First-principles data

When In<sub>4</sub>S<sub>3</sub> (space group C2/m, #12) is calculated with r2SCAN, the theoretical density is 4.88 g cm⁻³, the signed distance to the hull of all other phases (positive above) is 26 meV per atom and the crystal binding energy relative to isolated atoms is 3.22 eV per atom.
When SiO<sub>4</sub>S (space group P2<sub>1</sub>/c, #14) is calculated with r2SCAN, the theoretical density is 2.39 g cm⁻³, the signed distance to the hull of all other phases (positive above) is 88 meV per atom and the crystal binding energy relative to isolated atoms is 5.08 eV per atom.
We ran r2SCAN on W<sub>8</sub>MgLa<sub>4</sub>O<sub>27</sub> (space group P-3c1, #165) and found that its theoretical density is 7.80 g cm⁻³, its signed distance to the hull of all other phases (positive above) is 56 meV per atom, its crystal binding energy relative to isolated atoms is 6.66 eV per atom and its total DOS at the Fermi energy is 0.25 per eV per atom.
When Sn₄AlCsGe (space group I4̄m2, no. 119) is calculated with r2SCAN, the theoretical density is 4.90 g cm⁻³, the signed distance to the hull of all other phases (positive above) is 79 meV per atom, the crystal binding energy relative to isolated atoms is 3.12 eV per atom and the total DOS at the Fermi energy is 0.15 per eV per atom.
When NbO2 (space group C2/m) is calculated with r2SCAN+rVV10, the theoretical density is 6.02 g cm⁻³, the signed distance to the hull of all other phases (positive above) is 7 meV per atom, the crystal binding energy relative to isolated atoms is 6.99 eV per atom and the total DOS at the Fermi energy is 0.01 per eV per atom. Experiment gives NbO2 (tetragonal, I41/a) a density of 5.9 g/cm³ (theoretical density) and a cohesive energy of 6.9272 eV per atom (0 K).
When Zr<sub>2</sub>SrN<sub>3</sub> (space group P-3m1, #164) is calculated with r2SCAN+rVV10, the theoretical density is 6.38 g cm⁻³, the signed distance to the hull of all other phases (positive above) is -10 meV per atom, the crystal binding energy relative to isolated atoms is 6.50 eV per atom and the total DOS at the Fermi energy is 0.22 per eV per atom.
When Fe<sub>2</sub>V<sub>3</sub>SiN (space group Fd-3m, #227) is calculated with r2SCAN, the theoretical density is 6.66 g cm⁻³, the signed distance to the hull of all other phases (positive above) is 5 meV per atom, the crystal binding energy relative to isolated atoms is 5.36 eV per atom and the total DOS at the Fermi energy is 0.50 per eV per atom.
When Fe<sub>24</sub>Zr<sub>5</sub> (space group I-43m, #217) is calculated with r2SCAN, the theoretical density is 7.57 g cm⁻³, the signed distance to the hull of all other phases (positive above) is 106 meV per atom, the crystal binding energy relative to isolated atoms is 4.85 eV per atom and the total DOS at the Fermi energy is 0.47 per eV per atom.
We ran r2SCAN+rVV10 on baddeleyite-type titanium dioxide and found that its theoretical density is 4.61 g cm⁻³, its signed distance to the hull of all other phases (positive above) is 27 meV per atom and its crystal binding energy relative to isolated atoms is 6.89 eV per atom. In experiments on it, the density is 4.72 g/cm³ (akaogiite). In experiments on TiO2 (rutile, P42/mnm), the cohesive energy is 6.63 eV per atom.
We ran r2SCAN+rVV10 on TaBaO<sub>3</sub> (space group Pm-3m, #221) and found that its theoretical density is 8.95 g cm⁻³, its signed distance to the hull of all other phases (positive above) is 30 meV per atom, its crystal binding energy relative to isolated atoms is 7.04 eV per atom and its total DOS at the Fermi energy is 0.23 per eV per atom.
When Zn(OH)<sub>2</sub>·H<sub>2</sub>O (space group P1, #1) is calculated with r2SCAN, the theoretical density is 2.54 g cm⁻³, the signed distance to the hull of all other phases (positive above) is 31 meV per atom and the crystal binding energy relative to isolated atoms is 3.58 eV per atom.
When NbHfBaCsO<sub>6</sub> (space group F-43m, #216) is calculated with r2SCAN, the theoretical density is 7.41 g cm⁻³, the signed distance to the hull of all other phases (positive above) is 93 meV per atom and the crystal binding energy relative to isolated atoms is 6.36 eV per atom.